DFT results

HISS run on Mo₂P₇Ta₃W₂ (P3m1, trigonal), neutral phosphorus vacancy (site 1 of 7), 42-site supercell finished: electronic density of states near the Fermi level (within about 0.4 eV) = 0.317 states/eV per atom
HSE06 run on Cd₃HgO₄ (Pmn2₁, orthorhombic), (110) facet, slab thickness = 9.6 Å finished: IP = 6.7 eV
LDA run on Al₇SiSr₂ (P4̄m2, tetragonal), neutral strontium self-interstitial, vs. pure elements, 40 atoms/cell (remark: doubtful: it includes the strain energy of another functional's geometry) finished: formation enthalpy = 2.6 eV
r²SCAN run on Al₂AsGaSb₂ (Cm, monoclinic) finished: calculated Eg^dir = 1.322 eV
LC-ωPBE run on Bi₂CaRa₂ (Cc, monoclinic) finished: calculated largest gap near EF = 5.020 eV, calculated energy separation between the highest filled and lowest empty states = 5.020 eV
vdW-DF2 run on BaLaAgS3 (P21/m), (010) surface, 6.4 Å film finished: IP = 4.7 eV
HSE06 run on BiO₁₆Sb₃V₄ (P2, monoclinic) finished: E_form = -1.9 eV per atom
optB86b-vdW run on Hf₂S₃Se₃Zr (P31m, trigonal), freestanding sheet, 1L nanosheet finished: electron affinity χ = 5.2 eV
r²SCAN+SOC run on Ag₂Cu (P4/nmm, tetragonal), substitutional lead impurity at the silver site (13-fold site), 1 out of 16 finished: ΔE_sub = 0.5 eV
r²SCAN+D3(BJ)-ATM run on La₂Rh₄Sb₃Y (P4̄m2, tetragonal), neutral interstitial oxygen, 30-site supercell finished: electronic density of states near the Fermi level (within about 0.4 eV) = 0.604 states/eV per atom
r²SCAN run on CaInBr3 (Cmcm), (110) surface, 8.0 Å film finished: IP = 6.1 eV
HSE06 run on ZrRhAs (F-43m), neutral Zr vacancy, 24-atom cell finished: calculated largest gap near EF = 0.955 eV, calculated energy separation between the highest filled and lowest empty states = 0.000 eV
r²SCAN run on NiO₂Te (R3̄m, rhombohedral), neutral tellurium antisite on the nickel site, vs. pure elements, 32 atoms/cell (remark: doubtful) finished: formation enthalpy = 1.1 eV
LDA run on Br₆CsLi₂Y (P1, triclinic), neutral bromine vacancy (site 4 of 6), 30-site supercell finished: net spin magnetic moment per cell = 1 μ_B, largest single-site spin moment (m_max) = 0.634 μ_B
LDA run on Ag₃PSe₄ (Pmn2₁, orthorhombic), substitutional gold impurity at the silver site (site 2 of 2), 1 out of 12 (remark: doubtful: it includes the strain energy of another functional's geometry) finished: ΔE_sub = 0.6 eV
GGA-PBEsol run on MgO₉Sr₃V₂ (P3̄m1, trigonal), substitutional molybdenum impurity at the vanadium site, 1 out of 6 finished: ΔE_sub = 0.9 eV